First-principles data

Task: estimate the PBEsol on r2SCAN geometries result for Hf diffusion by exchange with a vacancy in Ag [#225] (substituting for Ag, as a complex with a vacant Ag site) (remark: not checked against measurements).
Answer: migration barrier (in all three dimensions) 1.00 eV, top of the highest hop in which the guest moves (above the lowest guest-vacancy pair) 1.00 eV and solute-vacancy binding energy (positive if they attract) -0.06 eV

Q: What does RPBE give for diffusion of the pair of substitutional Cu and a vacancy on Al sites in bulk Al3Sc (remark: the same calculation in r2SCAN missed its lab check)?
A: The migration barrier is 1.01 eV.

Q: What does PBEsol give for Ti migration by the vacancy mechanism in wurtzite BeO [P63mc] (path: the lowest for long-range travel within one plane, on Be's site, paired with a vacancy of Be, charge 0) (remark: not checked against measurements)?
A: The migration barrier is 2.27 eV.

Task: estimate the PBEsol result for V_Mo-V_Si divacancy in MoSi2 [#139] (remark: the same calculation in r2SCAN missed its lab check on diffusion in compounds; a lower path may exist).
Answer: migration barrier (in the basal plane) 3.77 eV, migration barrier counted from the lowest metastable state on its path (in the basal plane) 3.45 eV and migration barrier (along c) 4.73 eV

Q: What does r2SCAN give for Zn migration by the vacancy mechanism in NbN [P-6m2] (on N's site, paired with a vacancy of N) (remark: not checked against measurements; activation energies built on it missed their lab check)?
A: The migration barrier (within the (001) plane) is 3.10 eV, the upper bound on the migration barrier (in all three dimensions) is 5.37 eV and the top of the highest hop in which the guest moves (above the lowest guest-vacancy pair) is 0.81 eV.

Task: estimate the PBEsol result for diffusion of the interstitial F along the Σ5 (310)[001] symmetric tilt grain boundary in CsCl-type RhAl (remark: not checked against measurements).
Answer: migration barrier (along [001]) 0.78 eV, migration barrier (along [1-30]) 2.79 eV, migration barrier in the easiest direction minus the bulk's 0.29 eV and migration barrier in the easiest direction minus the bulk's, plus the segregation energy -2.75 eV

Q: What does RPBE on r2SCAN geometries give for Sc diffusion by exchange with a vacancy in Hf [#194] (substituting for Hf, as a complex with a vacant Hf site) (remark: not checked against measurements)?
A: The migration barrier (in all three dimensions) is 0.99 eV, the top of the highest hop in which the guest moves (above the lowest guest-vacancy pair) is 0.78 eV and the solute-vacancy binding energy (positive if they attract) is 0.01 eV.

Task: estimate the optB86b-vdW on r2SCAN geometries result for Be diffusion by exchange with a vacancy in NiSi2 [#225] (substituting for Si, as a complex with a vacant Si site) (remark: not checked against measurements; an upper bound; activation energies built on it missed their lab check).
Answer: migration barrier (in all three dimensions) 1.33 eV and top of the highest hop in which the guest moves (above the lowest guest-vacancy pair) 1.25 eV

Task: estimate the RPBE result for substitutional P–V_Al pair diffusion along the Σ3 (112)[1-10] symmetric tilt grain boundary in CsCl-type IrAl (remark: not checked against measurements).
Answer: migration barrier (along [1-10]) 2.49 eV, migration barrier (along [11-1]) 2.86 eV, migration barrier in the easiest direction minus the bulk's 0.17 eV and migration barrier in the easiest direction minus the bulk's, plus the segregation energy -0.61 eV

Q: What does PBEsol give for diffusion of Al-site Ti via Al vacancies in AlAs (path: the lowest for long-range travel, charge -2) (remark: not checked against measurements)?
A: The migration barrier is 1.44 eV, the migration volume (positive if pressure raises the barrier) is -3.8 Å³, the slope of the migration barrier with tensile biaxial strain in the (001) plane (minimum over orientations) is -12 meV/%, the slope of the migration barrier with tensile biaxial strain in the (001) plane (maximum over orientations) is 75 meV/%, the slope of the migration barrier with tensile strain under uniaxial stress along [110] (minimum over orientations) is -22 meV/% and the slope of the migration barrier with tensile strain under uniaxial stress along [110] (maximum over orientations) is 62 meV/%.

Task: estimate the PBEsol on r2SCAN geometries result for vanadium diffusion by exchange with a vacancy in Re [#194] (substituting for Re, as a complex with a vacant Re site) (remark: not checked against measurements).
Answer: migration barrier (in all three dimensions) 1.56 eV, top of the highest hop in which the guest moves (above the lowest guest-vacancy pair) 0.70 eV and solute-vacancy binding energy (positive if they attract) 0.12 eV

Task: estimate the r2SCAN result for interstitial Ru (Ru_i) diffusion in Mo3Si [#223] (remark: not checked against measurements).
Answer: migration barrier (in all three dimensions) 1.52 eV and solution energy at the highest saddle (against bulk Ru) 7.54 eV